Calculated properties

GGA-PBEsol run on Si substituting for Al at the Σ7 (321)[-111] symmetric tilt grain boundary in CsCl-type NiAl, one solute atom per 0.92 nm² (remark: not checked against measurements) finished: segregation energy from a substitutional site in bulk NiAl (negative if bound) (most stable site) = -0.49 eV